Simulation summary

HSE06 + SOC run on interface of InAs with In₀.₆₈₇₅Al₀.₃₁₂₅As on In₀.₇₅Al₀.₂₅As(001) finished: conduction band offset of In₀.₆₈₇₅Al₀.₃₁₂₅As with respect to InAs = 0.417 eV, valence band offset of InAs with respect to In₀.₆₈₇₅Al₀.₃₁₂₅As = 0.205 eV, theoretical bandgap of InAs = 0.316 eV, theoretical bandgap of In₀.₆₈₇₅Al₀.₃₁₂₅As = 0.938 eV
r²SCAN+rVV10 with HSE06 band edges run on Fm3̄m HfO₂(111)/P6₃mc GaN(101̄0) heterostructure finished: valence band offset of HfO₂ with respect to GaN = -1.51 eV, conduction band offset of HfO₂ with respect to GaN = 0.720 eV [experiment: the interface of GaN with HfO2: valence band offset 0.5 eV (GaN's edge is the higher, ALD film, XPS), conduction band offset 1.7 eV (HfO2's edge is the higher, ALD HfO2, XPS)]
r²SCAN+rVV10 run on Im3̄m Na(100) deposited on Fm3̄m MgO(100) (remark: this method failed a lab check: work of separation) finished: ideal work of separation = 0.342 J m-2
r²SCAN+rVV10 run on Pm3̄m TaIr₃(100) deposited on F4̄3m BeTe(100), fit 2 (remark: this method failed a lab check: work of separation) finished: ideal work of separation = 3.11 J m-2
r2SCAN run on Cu host with Os solute at T = 600 K finished: free energy change per solute atom on segregation from the bulk to grain boundaries = -0.164 eV, minimum segregation energy = -0.255 eV, volume change per solute atom = 3.76 Å3
HSE06 + SOC run on interface of In₀.₈₇₅Al₀.₁₂₅As with In₀.₂₅Al₀.₇₅As₀.₂₅Sb₀.₇₅ on In₀.₈₇₅Al₀.₁₂₅As(001) finished: conduction band offset of In₀.₂₅Al₀.₇₅As₀.₂₅Sb₀.₇₅ with respect to In₀.₈₇₅Al₀.₁₂₅As = 1.18 eV, valence band offset of In₀.₈₇₅Al₀.₁₂₅As with respect to In₀.₂₅Al₀.₇₅As₀.₂₅Sb₀.₇₅ = -0.345 eV, theoretical bandgap of In₀.₈₇₅Al₀.₁₂₅As = 0.567 eV, theoretical bandgap of In₀.₂₅Al₀.₇₅As₀.₂₅Sb₀.₇₅ = 1.40 eV
r²SCAN+rVV10 with HSE06 band edges run on Fm3̄m SrO(100)/Fm3̄m CaO(100) heterostructure finished: valence band offset of SrO with respect to CaO = 0.0739 eV, conduction band offset of SrO with respect to CaO = -0.463 eV
r²SCAN+rVV10 run on F4̄3m AlP(110) deposited on I4̄2d CaGeN₂(110), fit 2 finished: ideal work of separation = 1.58 J m-2, shortest film–substrate distance = 1.84 Å, interface dipole potential = 2.25 eV